According to DFT-PBEsol, Ti3Rh6In2Sn [Immm] has a lowest q = 0 optical phonon frequency ν_opt (minus sign if imaginary) of 95.25 cm^-1.
At the MACE-MPA-0 (machine-learned potential) level, Mg2AlSi2 [Immm] shows a lowest q = 0 optical phonon frequency ν_opt (minus sign if imaginary) of 119.4 cm^-1.
According to SevenNet-l3i5 (machine-learned potential), Mg6Rh4ZnCdSi4 [Cm] has a lowest q = 0 optical phonon frequency ν_opt (minus sign if imaginary) of 61.15 cm^-1.
According to DFT-PBEsol, TiCr2AlC2 [P63/mmc] has a lowest q = 0 optical phonon frequency ν_opt (minus sign if imaginary) of 75.95 cm^-1.
At the DFT-PBEsol level, Li6Bi2SC4O16 [Fd-3] shows a lowest q = 0 optical phonon frequency ν_opt (minus sign if imaginary) of -123.3 cm^-1.
At the DFT-PBEsol level, AgHg2GaTe4 [I-42m] shows a lowest q = 0 optical phonon frequency ν_opt (minus sign if imaginary) of 25.03 cm^-1.
At the SevenNet-l3i5 (machine-learned potential) level, Hf3NbFe4 [P4/mmm] shows a lowest q = 0 optical phonon frequency ν_opt (minus sign if imaginary) of 42.82 cm^-1.
According to DFT-HSE06, Ti2N2O [P-3m1] has a lowest q = 0 optical phonon frequency ν_opt (minus sign if imaginary) of 127.8 cm^-1.
According to DFT-PBEsol, Hg2SiS4 [I-42m] has a lowest q = 0 optical phonon frequency ν_opt (minus sign if imaginary) of 32.41 cm^-1, an orientationally averaged electronic relative permittivity εr,∞ of 7.261 and a directionally averaged long-wavelength refractive index of 2.695.
At the MACE-MPA-0 (machine-learned potential) level, AgSO4 [I-4] (remark: doubtful: it relaxed to a cell whose proportions differ from the given one's by over 8%) shows a lowest q = 0 optical phonon frequency ν_opt (minus sign if imaginary) of 33.19 cm^-1.
According to PET-OMat-S (machine-learned potential), SrPd3Au2 [P6/mmm] has a lowest q = 0 optical phonon frequency ν_opt (minus sign if imaginary) of 39.13 cm^-1.
At the MACE-MPA-0 (machine-learned potential) level, Pb2FeMoO6 [I4/m] shows a lowest q = 0 optical phonon frequency ν_opt (minus sign if imaginary) of -67.90 cm^-1.
At the PET-OMAD-S+D3(BJ) (machine-learned potential) level, Zr4SnS7Se3 [P3m1] shows a lowest q = 0 optical phonon frequency ν_opt (minus sign if imaginary) of 20.95 cm^-1.
At the HSEsol level, MgGa6Al [P4/mmm] shows a lowest q = 0 optical phonon frequency ν_opt (minus sign if imaginary) of 38.84 cm^-1.
According to SevenNet-l3i5 (machine-learned potential), CsMg2Be2As3 [Pmmm] has a lowest q = 0 optical phonon frequency ν_opt (minus sign if imaginary) of -195.2 cm^-1.
According to DFT-PBEsol, Ni2SnCuIn2 [P-6m2] has a lowest q = 0 optical phonon frequency ν_opt (minus sign if imaginary) of -85.31 cm^-1.